First-principles data

## MgIrRhAl (space group No. 216)
HSE06 results
theoretical band gap: 0.00 eV

## HfTaGa (space group No. 46)
HSE06 results
theoretical band gap: 0.00 eV

## Co2Al3 (space group I4/mmm), (101) surface, 8.6 Å film
HISS results
theoretical band gap: 0.00 eV

## SrCa3Zr4N8 (space group No. 12)
LDA results
theoretical band gap: 0.00 eV

## TiAl2(10-10) surface (space group No. 194), 13.2 Å slab
HSEsol results
theoretical band gap: 0.00 eV

## Ag2PO4(001) surface (space group No. 70), 5.9 Å slab
HSE06 results
theoretical band gap: 0.00 eV

## Co3PdNi2(101) surface (space group No. 123), 4.9 Å slab
HISS results
theoretical band gap: 0.00 eV

## Al2Si2O7, (010)-cut slab, ~12 Å thick, indexed on the ordered crystal's axes, outermost Al replaced by Sc
HSEsol results
theoretical band gap: 5.52 eV

## LiAgGa2S4 (space group I-4)
DD-r²SCANH results
theoretical band gap: 3.76 eV

## Sr3In2As4(010) surface (space group No. 12), 8.7 Å slab
HSE12s results
theoretical band gap: 1.03 eV

## Rb2PdF3Br(110) surface (space group No. 38), 3.6 Å slab
HSE06 results
remark: doubtful: the cells may differ in a second way, such as a distortion that only some of them made, so their differences needn't come from the stated change
theoretical band gap: 4.10 eV

## CaLaCuTe3 (space group No. 11)
HSE06 results
theoretical band gap: 1.14 eV